Computed values

According to PBEsol, La2ScInN [P4/mmm] has a lowest zone-center optical phonon frequency (negative if imaginary) of 71.68 cm⁻¹.
At the HSE06 level, FeMoCo16 [C2/m] shows a computed electronic band gap of 0.0 eV.
At the PBEsol level, Sc2GeTe [P3m1] (P3m1 order with 25% unlike pairs) shows a mean density of states in a window of roughly ±0.4 eV centred on E_F of 0.516 states/eV per atom and a relative energy E_rel (reference: P63/mmc ordering) of 130.8 meV atom⁻¹.
At the PET-OMat-S (machine-learned potential) level, MnFe4Co4Ni [P4mm] shows an elastic stiffness constant C44 of 96.26 GPa, a ν_H of 0.315, a v_L (polycrystal) of 4.931 km s⁻¹, a polycrystalline transverse sound velocity of 2.566 km s⁻¹ and a θ_D^el of 382.7 K.
According to AM05, Fe2NiZnC [P4/mmm] (on the lattice of Fe2NiZnN) has a mean density of states in a window of roughly ±0.2 eV centred on E_F of 0.822 states/eV per atom, a spin polarisation of the electronic states near the Fermi level of -30.10 % and a largest atomic spin magnetic moment of 1.268 μ_B.
At the WC level, Y8Au [P-62m] shows a mean density of states in a window of roughly ±0.2 eV centred on E_F of 1.170 states/eV per atom.
According to HSE06+BSE, Sb2S3 [P21/m] has a median of the optical transition energies of 3.097 eV.
At the PBEsol+DMFT level, MgCu2ZnO4 [C2] shows a computed electronic band gap of 3.0 eV.
At the r2SCAN level, SrGa2 [P6/mmm] (+3% uniaxial strain along [1-100]) shows an average strain perpendicular to the loading direction of -0.492 %.
At the DD-r2SCANH level, Be2ZnHg5S8 [C2] shows a computed minimum direct band gap of 1.707 eV.
At the LDA level, AlB2-type VB2 [P6/mmm] (-2.4% biaxial strain in the (0001) plane, other dimensions held) shows a lowest zone-center optical phonon frequency (negative if imaginary) of 528.2 cm⁻¹.
According to mBEEF, TiWRuCo3 [R3m] (remark: doubtful: it includes the strain energy of another functional's geometry) has a formation energy of -0.1 eV/atom.
At the vdW-DF-cx level, Cs2RbAgF6 [Fm-3m] (on the lattice of Cs2RbCuF6) (remark: doubtful: a missing or small moment may come from starting with too little spin, or none) shows a mean density of states in a window of roughly ±0.2 eV centred on E_F of 0.897 states/eV per atom.
At the r2SCAN level, HgCdSTe [R3m] shows a shear modulus (VRH average) of 13.77 GPa, a VRH-averaged elastic modulus E of 37.66 GPa, an elastic stiffness constant C11 of 70.14 GPa, an elastic stiffness constant C12 of 36.59 GPa, an elastic stiffness constant C13 of 33.24 GPa and an elastic stiffness constant C33 of 78.50 GPa.
According to PBEsol, Sc4Ag2MgAl [R-3m] (+2.25% uniaxial strain along [11-20]) has a mean atomic volume of 20 Å³/atom.
According to MACE-MPA-0 (machine-learned potential), In3Al3Sb2As4 [P3m1] (remark: without LO-TO splitting) has a maximum zone-center phonon frequency (no LO-TO splitting) of 337 cm⁻¹.
According to r2SCAN, zeta phase FeZn13 has a shortest Zn–neighbor distance in the first coordination shell of 2.499 Å and a maximum first-shell Zn–neighbour separation r_max of 3.124 Å.
According to HSE06, Lu3AlO6 [Cmc21] has a computed minimum direct band gap of 5.816 eV.
According to TPSSh, Y3CuO6 [P-1] has a computed minimum direct band gap of 1.938 eV.
At the r2SCAN+D3(BJ)-ATM level, C10H10Br4N2Zn [P21/c] shows a mean atomic volume of 14 Å³/atom.
According to mBEEF, V2Rh2In [I4/mmm] (remark: doubtful: it includes the strain energy of another functional's geometry) has a formation energy of -0.5 eV/atom.
At the r2SCAN level, V2Fe [P-3m1] (on the lattice of V2Ru) (remark: doubtful) shows a magnetic moment of 0.1 μ_B/atom.
According to LDA, LaRhSiP [P4/nmm] has a formation energy of -1.2 eV/atom.
At the v2-sregTM level, kotulskite (PdTe) [P63/mmc] shows a mean density of states in a window of roughly ±0.2 eV centred on E_F of 0.493 states/eV per atom and a mean Fermi velocity ⟨v_F⟩ of 5.726 10⁵ m/s.